Simulation summary

## rhombohedral diindium trioxide(0001) surface, 7.3 Å thick film
HSE06 results
EA: 4.21 eV
experiment: In2O3 (Ia-3): electron affinity 4.5 eV

## Ca2Al2O5 [Ima2], Ge substituting for Al (4-fold site), 1 in 8
r2SCAN results
substitution energy E_sub: 5.42 eV

## Hf6VSb2 [P-62m]
r2SCAN results
theoretical bandgap: 0.00 eV

## Co3Pt4Ni2, slab model of the (100) surface, with a thickness of about 8 Å, orientation given in the ordered crystal's own axes
PBEsol results
cell length a: 3.725 Å
lattice constant b: 7.834 Å
avg. NN distance rNN: 2.477 Å
height difference Δz between the highest and lowest atoms: 6.301 Å

## NbV2 [Fd-3m, no. 227], molybdenum substituting for niobium (Mo_Nb), sublattice concentration 1/8
r2SCAN results
substitution energy E_sub: -0.03 eV

## LaAuSn(11-20) surface [P63mc, no. 186], 9.5 Å thick film
PBEsol results
work function Φ: 3.54 eV

## Ga2AlB5N8 [R3m, no. 160], arsenic substituting for nitrogen (As_N) (site 7 of 8), 12.5% As-doped
LDA results
theoretical energy gap between occupied and unoccupied states: 0.000 eV

## Sc2HfP2 [P4/mbm, no. 127], tellurium substituting for phosphorus (Te_P), sublattice concentration 1/16
r2SCAN results
cell length a: 7.055 Å
unit-cell parameter c: 3.645 Å
average nearest-neighbor distance at the 9-coordinate dopant site: 2.873 Å
volumetric strain based on volume per atom: 1.758 %

## Sr2Ag4SbAs3 [P-4m2, no. 115], neutral native antimony interstitial (Sb_i), 30-atom host supercell
HSE06 results
DOS near EF (about ±0.4 eV): 0.189 states/eV per atom

## Sr2NiZn3Ga4 [C222, no. 21], lead substituting for gallium (Pb_Ga) (site 1 of 3), sublattice concentration 1/12
r2SCAN+SOC results
remark: doubtful: it includes the strain energy of another functional's geometry
substitution energy E_sub: 0.46 eV

## TiTaV2Ge2 [P4mm, no. 99], scandium substituting for tantalum (Sc_Ta), sublattice concentration 1/4
r2SCAN results
substitution energy E_sub: -0.75 eV

## Cd3HgZn2Te6 [Pm], neutral Te vacancy (next to 2 Cd, 1 Hg and 1 Zn), 24-atom cell
HSE06 results
theoretical widest band gap in the vicinity of the Fermi level: 1.410 eV
theoretical energy gap between occupied and unoccupied states: 1.410 eV

## AuAgCu2 [Pmmm], neutral Cu-on-Ag antisite, 32-atom cell, from the pure elements
PBEsol results
ΔEf: 0.03 eV

## Fr2LaAgBr6 [Fm-3m, no. 225], selenium substituting for bromine (Se_Br), sublattice concentration 1/18
r2SCAN results
total magnetic moment per cell: 1 μ_B
highest spin moment of any atom: 0.341 μ_B

## Sr3TaN3 [Cmcm, no. 63]
LAK results
remark: doubtful
effective mass of electrons: 1.16 m0

## Sc3CoAl3Sn2 [P31m], Cd substituting for Al, 1 in 9
rev-vdW-DF2 results
DOS near EF (about ±0.4 eV): 0.413 states/eV per atom